Computed values

1. GeCPb6 (Cm): GGA-PBEsol theoretical band gap 0.00 eV
2. Ga3AlIn2N6 (P31m), +1.5% uniaxial strain along [1-100]: PET-OMat-S+D3(BJ) (machine-learned potential) volume per atom 12.7 A^3/atom